Formula	Symmetry	Functional	Remark	Result
MoCo4Pt	F-43m	r²SCAN+rVV10	doubtful	density of electronic states g(E) within roughly 0.4 eV on either side of the Fermi level 1.072 states/eV per atom; spin polarisation in the vicinity of the Fermi level -48.82 %; largest local magnetic moment (spin contribution) 1.891 Bohr magnetons
CuAuNiSn2	P3m1	GGA-PBEsol	-	ΔEf -0.1 eV per atom